DFT results

DFT (r2SCAN) run on β-Si3N4 (P63/m), C on Si's site next to interstitial H, charge -3, C1 symmetry, local vibrational mode: the 2nd highest of 3 found about its light atoms, a bend or wag of H across its bond to C (remark: further local modes may be missing) finished: harmonic vibrational wavenumber = 1428 cm^-1
HSE06 at r2SCAN's lattice run on α-quartz silicon dioxide (P3221, #154), N_O-Sn_Si, charge 0, C1 symmetry, local vibrational mode: the only one, mainly a stretch of Si-N, in a phonon gap (remark: its lab check passed, but had no case like this) finished: harmonic vibrational wavenumber = 961 cm^-1
DFT-PBEsol run on AlN(10-10) surface with each top-layer Al capped by one NH2 and each top-layer N by one H, band of the symmetric N-H stretch of weakly hydrogen-bonded NH2 bonded to Al (6 modes per cell) at the reacting site before the step N-H* + HfCl4 → N-HfCl3* + HCl, cell area 0.9 nm² finished: intensity-weighted mean harmonic frequency = 3304 cm^-1
PBEsol at r2SCAN's lattice run on zinc-blende AlAs (F-43m), O on As's site next to Si on Al's site, charge +1, C3v symmetry, local vibrational mode: the 3rd highest of 5, in a phonon gap (remark: its lab check passed, but had no case like this) finished: harmonic vibrational frequency (64-site supercell, single k-point) = 248 cm^-1
DFT (r2SCAN) run on 4H-silicon carbide (P63mc, #186), B_C-F_C, 4H polytype, charge +2, Cs symmetry, local vibrational mode: the 2nd highest of 2, in a phonon gap (remark: its lab check passed, but had no case like this) finished: harmonic vibrational wavenumber = 711 cm^-1, harmonic LVM frequency for ¹⁰B instead of ¹¹B at the defect B site = 717 cm^-1
PBEsol at r2SCAN's lattice run on diamond cubic silicon (Fd-3m, #227), C_Si-N_Si, charge 0, C3v symmetry, local vibrational mode: the 2nd highest of 2, 2-fold degenerate finished: harmonic vibrational frequency (64-site supercell, single k-point) = 674 cm^-1
DFT-PBEsol run on GaN(0001), with NH2 on three in four of the top Ga atoms and NH3 on the rest, band of the rock of NH3 bonded to Ga (mixed with the rock of NH2 bonded to Ga; wag of NH2 bonded to Ga; the lower in wavenumber of 2 such; 5 modes per cell), 1.0 nm² cell (remark: the slab has an unscreened polarization field) finished: intensity-weighted mean harmonic frequency = 896 cm^-1
r2SCAN+rVV10 run on hydroxylated m-HfO2(-111) with 2.3 terminal and 2.3 bridging OH groups per nm², band of the Hf-O stretch of O bonded to two Hf (mixed with the skeletal bend at Hf bonded to two Cl and two O; one mode per cell) at the reacting site after the step O-H* + O-HfCl3* → (O)2HfCl2* + HCl (earlier: HfCl4 binds at O-H and loses Cl as HCl), cell area 1.3 nm² (remark: such values missed their lab check in r2SCAN+rVV10; the product may have lower forms; less sure, as it couples to atoms that were held) finished: ω_harm = 441 cm^-1, harmonic wavenumber ν̃ of the deuterated analogue (D instead of H) = 441 cm^-1
r2SCAN+rVV10 run on H-saturated Si0.5Ge0.5(100)-(2×1) with one H per dimerized surface atom, band of the antisymmetric C-H stretch of CH3 bonded to N (the higher in wavenumber of 2 such; 3 modes per cell) at the reacting site after the step Si-H* + Hf(NMe2)4 → Si-Hf(NMe2)3* + HNMe2, cell area 1.2 nm² (remark: one random arrangement of the alloy; the product may have lower forms) finished: intensity-weighted mean harmonic frequency = 3082 cm^-1, anharmonicity-corrected wavenumber (Morse model) = 2951 cm^-1, harmonic wavenumber ν̃ of the deuterated analogue (D instead of H) = 2281 cm^-1
PBEsol at r2SCAN's lattice run on rutile SnO2 (P42/mnm), vacancy of O next to interstitial H, charge +1, C2v symmetry, local vibrational mode: the highest of 3 (remark: the H fills the vacancy) finished: harmonic vibrational wavenumber = 1061 cm^-1
HSE06 at r2SCAN's lattice run on bixbyite In2O3 (Ia-3), Si on In's site next to interstitial H, charge +2, C1 symmetry, local vibrational mode: the 2nd highest of 7, a bend or wag of H across its bond to O finished: harmonic vibrational wavenumber = 1009 cm^-1
r2SCAN+rVV10 run on (111)-oriented diamond with hydrogen termination (one H per topmost C), band of the symmetric Si-C stretch of CH3 bonded to Si (one mode per cell) at the reacting site after the step C-H* + SiMe3(NMe2) → C-SiMe3* + HNMe2, cell area 0.9 nm² (remark: the product may have lower forms) finished: ω_harm = 643 cm^-1, harmonic wavenumber ν̃ of the deuterated analogue (D instead of H) = 583 cm^-1
ωB97X-D3(BJ) run on gaseous AlF2Br⁺, doublet, cation of: bromodifluoroaluminium finished: harmonic frequency 1 of 6 (lowest to highest) = 93 cm^-1, harmonic frequency 2 of 6 (lowest to highest) = 168 cm^-1, harmonic frequency 3 of 6 (lowest to highest) = 209 cm^-1, harmonic frequency 4 of 6 (lowest to highest) = 334 cm^-1, harmonic frequency 5 of 6 (lowest to highest) = 776 cm^-1, harmonic frequency 6 of 6 (lowest to highest) = 1086 cm^-1
PBEsol at r2SCAN's lattice run on sinoite (disilicon dinitride oxide), P_Si-H_i, charge 0, C1 symmetry, local vibrational mode: the highest of 4, mainly a stretch of P-H finished: harmonic vibrational wavenumber = 2252 cm^-1
DFT-PBEsol run on pristine Mo(110) slab, band of the in-plane vibration of H bonded to three Mo (the higher in wavenumber of 2 such; one mode per cell) at the reacting site before the step Cl* + H* → HCl (earlier: HCl dissociates at a bond to H), cell area 1.1 nm² (remark: such values missed their lab check in r2SCAN+rVV10) finished: ω_harm = 910 cm^-1
RPBE at r2SCAN's lattice run on zinc-blende GaAs (F-43m), interstitial H next to interstitial H, charge 0, Cs but nearly D2d symmetry, local vibrational mode: the highest of 4, mainly a stretch of H-H finished: harmonic vibrational frequency (64-site supercell, single k-point) = 4041 cm^-1
ωB97X-D3(BJ) run on gaseous SbClBr2, name: dibromochloroantimony finished: harmonic frequency 1 of 6 (lowest to highest) = 85 cm^-1, harmonic frequency 2 of 6 (lowest to highest) = 105 cm^-1, harmonic frequency 3 of 6 (lowest to highest) = 126 cm^-1, harmonic frequency 4 of 6 (lowest to highest) = 271 cm^-1, harmonic frequency 5 of 6 (lowest to highest) = 277 cm^-1, harmonic frequency 6 of 6 (lowest to highest) = 385 cm^-1
PBEsol at r2SCAN's lattice run on α-Al2O3 (R-3c), C on Al's site next to Si on Al's site, charge +2, C3 symmetry, local vibrational mode: the highest of 2, 2-fold degenerate (remark: its lab check passed, but had no case like this) finished: harmonic vibrational frequency (80-site supercell, single k-point) = 1385 cm^-1
HSE06 at r2SCAN's lattice run on ordered Hf0.5Zr0.5O2 (Pc, #7), C_O-Mg_Hf, polar orthorhombic phase, Hf and Zr in alternate (001) planes, charge +2, at a 3-fold site of O, C1 symmetry, local vibrational mode: the 2nd highest of 3, mainly a stretch of O-C (remark: its lab check passed, but had no case like this) finished: harmonic vibrational wavenumber = 1257 cm^-1
ωB97X-D3(BJ) run on gaseous AlHFCl⁺, doublet, cation of: chlorofluorohydridoaluminium finished: harmonic frequency 1 of 6 (lowest to highest) = 158 cm^-1, harmonic frequency 2 of 6 (lowest to highest) = 242 cm^-1, harmonic frequency 3 of 6 (lowest to highest) = 429 cm^-1, harmonic frequency 4 of 6 (lowest to highest) = 579 cm^-1, harmonic frequency 5 of 6 (lowest to highest) = 976 cm^-1, harmonic frequency 6 of 6 (lowest to highest) = 1287 cm^-1
RPBE at r2SCAN's lattice run on rhombohedral perovskite LAO, N_O-V_La, charge +2, C1 symmetry, local vibrational mode: the highest of 3 found about its light atoms (remark: its lab check passed, but had no case like this; the structure may be metastable in r2SCAN; further local modes may be missing) finished: harmonic vibrational wavenumber = 1130 cm^-1
ωB97X-D3(BJ) run on gaseous CrOF⁺, triplet, cation of: fluorooxochromium finished: harmonic frequency 1 of 3 (lowest to highest) = 221 cm^-1, harmonic frequency 2 of 3 (lowest to highest) = 820 cm^-1, harmonic frequency 3 of 3 (lowest to highest) = 1180 cm^-1